{"compound": "CaYAgS3", "space_group": "P21/m", "method": "LDA", "remark": "doubtful: it includes the strain energy of another functional's geometry", "formation energy from the elements [eV/atom]": -1.69}
{"compound": "VW₃N₄", "space_group": "Imm2", "method": "SevenNet-l3i5 (machine-learned potential)", "formation energy from the elements [eV/atom]": -0.40}
{"compound": "HfTiZr8In2", "space_group": "C2/m", "method": "r2SCAN+SOC", "formation energy from the elements [eV/atom]": -0.14}
{"compound": "Au₂Ag₃Cu₂", "space_group": "Cmmm", "method": "SOGGA", "remark": "doubtful: it includes the strain energy of another functional's geometry", "formation energy from the elements [eV/atom]": 0.00}
{"compound": "AcHO₂", "space_group": "P2₁/m", "method": "r2SCAN+D3(BJ)-ATM", "remark": "doubtful: it includes the strain energy of another functional's geometry", "formation energy from the elements [eV/atom]": -2.77}
{"compound": "PdNi₃", "space_group": "R3̄m", "method": "vdW-DF2", "remark": "doubtful: it includes the strain energy of another functional's geometry", "formation energy from the elements [eV/atom]": 0.19}
{"compound": "Au₃Cu₂Zn₃", "space_group": "P6̄2m", "method": "HSE06", "remark": "doubtful: it includes the strain energy of another functional's geometry", "formation energy from the elements [eV/atom]": -0.17}
{"compound": "Fe₃Ni₂Pd₃", "space_group": "Cmmm", "method": "PET-OMat-S (machine-learned potential)", "formation energy from the elements [eV/atom]": -0.05}
{"compound": "La₂AgAuGa₄", "space_group": "Amm2", "method": "r2SCAN", "formation energy from the elements [eV/atom]": -0.64}
{"compound": "Sr6As3P", "space_group": "Cm", "method": "PET-OMAD-S (machine-learned potential)", "formation energy from the elements [eV/atom]": -1.10}
{"compound": "Zr₃SnN", "space_group": "Cmcm", "method": "LDA", "remark": "doubtful: it includes the strain energy of another functional's geometry", "formation energy from the elements [eV/atom]": -1.25}
{"compound": "Hf₂ZrNi₄Ge₂Si₂", "space_group": "Imm2", "method": "r2SCAN", "formation energy from the elements [eV/atom]": -0.82}